With r²SCAN, we obtain for Pd₃AuB (Amm2, orthorhombic) (remark: metallic, and in good metals electrons carry most of the heat) a ratio of bulk modulus to shear modulus of 6.29, a longitudinal wave speed c_L of 4.07 km/s, a v_t of 1.47 km/s, an average sound velocity of 1.67 km/s, a θ_D of 206 K and a minimum phonon thermal conductivity of 0.67 W m-1 K-1.
With r2SCAN+rVV10, we obtain for CuIn₄AlSe₈ (P4̄2m, tetragonal) a ratio of bulk modulus to shear modulus of 1.98, a longitudinal wave speed c_L of 3.49 km/s, a v_t of 1.92 km/s, an average sound velocity of 2.14 km/s, a θ_D of 213 K and a minimum phonon thermal conductivity of 0.46 W m-1 K-1.
With r²SCAN, we obtain for MgHfPdCu (F4̄3m, cubic) (remark: metallic, and in good metals electrons carry most of the heat) a ratio of bulk modulus to shear modulus of 2.72, a longitudinal wave speed c_L of 4.49 km/s, a v_t of 2.23 km/s, an average sound velocity of 2.50 km/s, a θ_D of 293 K and a minimum phonon thermal conductivity of 0.77 W m-1 K-1.
With r²SCAN, we obtain for Co4SnSb12 (Im-3) (remark: metallic, and in good metals electrons carry most of the heat) a ratio of bulk modulus to shear modulus of 1.70, a longitudinal wave speed c_L of 4.53 km/s, a v_t of 2.60 km/s, an average sound velocity of 2.89 km/s, a θ_D of 305 K and a minimum phonon thermal conductivity of 0.68 W m-1 K-1.
Calculations on BaSr₃Ag (Pm3̄m, cubic) with r²SCAN (remark: metallic, and in good metals electrons carry most of the heat) yield a ratio of bulk modulus to shear modulus of 1.77, a longitudinal wave speed c_L of 2.90 km/s, a v_t of 1.65 km/s, an average sound velocity of 1.83 km/s, a θ_D of 147 K and a minimum phonon thermal conductivity of 0.25 W m-1 K-1.
With r²SCAN, we obtain for BiAl(PO4)2 (C2/m) a ratio of bulk modulus to shear modulus of 1.56, a longitudinal wave speed c_L of 6.32 km/s, a v_t of 3.71 km/s, an average sound velocity of 4.11 km/s, a θ_D of 540 K and a minimum phonon thermal conductivity of 1.5 W m-1 K-1.
With r²SCAN, we obtain for HoPdIn (P6̄2m, hexagonal) (remark: metallic, and in good metals electrons carry most of the heat) a ratio of bulk modulus to shear modulus of 3.13, a longitudinal wave speed c_L of 3.74 km/s, a v_t of 1.77 km/s, an average sound velocity of 1.99 km/s, a θ_D of 214 K and a minimum phonon thermal conductivity of 0.53 W m-1 K-1.
Calculations on Sc₄RuAl₃ (P4/mmm, tetragonal) with r²SCAN (remark: metallic, and in good metals electrons carry most of the heat) yield a ratio of bulk modulus to shear modulus of 1.65, a longitudinal wave speed c_L of 6.50 km/s, a v_t of 3.76 km/s, an average sound velocity of 4.17 km/s, a θ_D of 470 K and a minimum phonon thermal conductivity of 1.1 W m-1 K-1.